When the ligand transfer F* + BCl3 → Cl* + BFCl2, which hands Cl to the added Al atom (originally bonded to 5 F; already with 2 Cl in place of as many F) on α-AlF$_3$(01-12) with one extra AlF$_3$ formula unit (1.92 nm² cell) is calculated with ωB97M-V//r2SCAN+rVV10 (remark: r2SCAN+rVV10 missed its lab check on barriers; a higher saddle may lie on the way; the barrier may be largely the molecule's release from another site), the energy barrier from the adsorbed state is 1.55 eV, the transition state energy with respect to the separated reactants is 0.44 eV and the overall barrier height with desorption, max(E$_j$ − E$_i$) for state j after state i is 1.55 eV.